Simulation summary

r2SCAN run on Ti3SiC2/AlGaAs2 (001) contact finished: interface energy = -0.612 J/m²
r2SCAN+rVV10 run on D03 Fe3Si (111) on SiO2 (001) [I-42d] finished: shortest distance across = 1.80 Å, interface dipole = -2.85 eV
r2SCAN+rVV10 run on monolayer Mo0.75W0.25Te2 stacked on monolayer MoTeSe finished: binding energy = 17.5 meV/Å², spacing = 3.68 Å, interface dipole = -0.112 eV
r2SCAN+rVV10 run on monoclinic ZrO2 (111) on tetragonal AgYTe2 (100) finished: work of separation = 0.672 J/m², shortest distance across = 2.14 Å, interface dipole = -1.29 eV
r2SCAN+rVV10 run on bcc Nb (100) on orthorhombic perovskite NaMgF3 (101) (remark: this method failed a lab check: work of separation) finished: work of separation = 0.871 J/m²
r2SCAN+rVV10 run on palmierite-type Sr3V2O8 (0001) on cubic KZnF3 (100) finished: work of separation = 1.02 J/m², shortest distance across = 1.99 Å, interface dipole = -1.81 eV
r2SCAN run on TaNi [R-3m] finished: formation energy = -0.26 eV per atom
r2SCAN+rVV10 run on hexagonal TiSe (10-10) on cubic BaMoO3 (110) finished: work of separation = 1.71 J/m², shortest distance across = 1.92 Å, contact potential = 0.479 eV